DFT results

vacancy on a fourfold site neighboring Y in HfO$_2$ for Δμ(O) = −4.15 eV was studied in VASP (PBEsol, Makov-Payne) (remark: Fermi level 2 eV below the conduction edge), where its formation energy equals 2.17 eV.